DFT results

| Crystal | Symmetry | Case | Functional | Remark | Static dielectric constant κ | measured |
|---|---|---|---|---|---|---|
| Sr2RbO6I | R-3 | - | DFT (PBEsol) | - | 9 | - |
| Ba4SeS2Te | Pmmm | - | DFT (PBEsol) | - | 18 | - |
| zinc-blende aluminium phosphide | F-43m | uniaxially strained by +2.4% along [111] | DFT-LDA | - | 11 | unstrained AlP (zincblende, F-43m): static permittivity = 9.8 (298 K) |
| B4 magnesium selenide | - | biaxially strained by -1% in the (0001) plane | DFT (PBEsol) | - | 7 | - |
| TiSi2C3 | P3m1 | - | r²SCAN+D3(BJ)-ATM | - | 16 | - |
| TaRb3TeSePo2 | Cm | - | r²SCAN+D3(BJ)-ATM | - | 8 | - |
| BiLi2RbBr3Cl3 | P1 | - | DFT (PBEsol) | - | 9 | - |
| zinc-blende beryllium selenide | F-43m | external pressure of 5 GPa | r²SCAN+D4 | - | 7 | - |
| ordered Ga0.75In0.25N | R3m | - | DFT (PBEsol) | doubtful | 12 | - |
| BeZn3Se4 | Pm | - | DFT (PBEsol) | - | 9 | - |
| dimagnesium silicate (Mg2SiO4) | Cmc21 | biaxially strained by +2.4% in the (001) plane | r2SCAN meta-GGA | - | 21 | unstrained Mg2SiO4 (forsterite, Pnma): static permittivity = 6.2 (at 1 MHz) |
| CdInCsBr6 | P312 | - | DFT (PBEsol) | - | 7 | - |
| MgAgAs-type PtTiGe | - | uniaxially strained by +0.75% along [110] | r2SCAN meta-GGA | - | 23 | - |
| LaBiO2Cl2 | P4mm | - | DFT (PBEsol) | - | 27 | - |
| ZnSrBaTeO6 | F-43m | - | DFT (PBEsol) | doubtful | 25 | - |
| SnLiCsBr2Cl4 | C2 | - | DFT (PBEsol) | - | 7 | - |
| Mg4SrS5 | C2/m | - | DFT (PBEsol) | - | 18 | - |
| MoNb2O8 | P1 | +2.4% biaxial strain parallel to (001), zero out-of-plane strain | DFT (PBEsol) | - | 24 | - |
| Sc2S2Te | Immm | biaxially strained by +1.5% in the (100) plane | r2SCAN meta-GGA | - | 20 | - |
| AlAg2BS4 | I-4 | +1.5% biaxial strain parallel to (001), zero out-of-plane strain | DFT (PBEsol) | - | 9 | - |
| CdZnRb2OSe2 | Cm | - | DFT (PBEsol) | - | 11 | - |
| In2SnBr2I2 | C2/m | - | DFT (PBEsol) | doubtful | 33 | - |
| tellurium(VI) oxide (TeO3) | R-3c | biaxially strained by -4.5% in the (11-20) plane | DFT (PBEsol) | - | 14 | - |
| YScIn2N4 | I-4m2 | - | DFT (PBEsol) | doubtful | 60 | - |